Simulation summary

Compound; Space group; Functional; Bulk modulus [GPa]
Mn2Fe2PdNi3; P4/mmm; PET-OMat-S (machine-learned potential); 149
Nb3Ge; Cmcm; PET-MAD-S 1.6 (machine-learned potential); 157
Sr2Pt4NiGe3; P-4m2; HSE06; 114
In3PAs2; Pm, no. 6; PET-OMat-S (machine-learned potential); 51
W2MoSiC4; P3m1, no. 156; PBEsol; 245
YTlGeBr6; P312, no. 149; PBEsol; 16
Cs3InBr4; I4/mmm, no. 139; PET-OMAD-S (machine-learned potential); 15
LaYBi2; R-3m, no. 166; PBEsol; 56